DFT results

Compound & Functional & Shortest bond from adsorbate Br to surface Mo [Å] & Longest C-H bond length within the adsorbate [Å] & C-Br bond length within the adsorbate [Å] \\
\hline
CH$_3$Br(ads) on Mo$_5$Si$_3$(110) with Si termination & rev-vdW-DF2 & 2.68 & 1.10 & 2.03 \\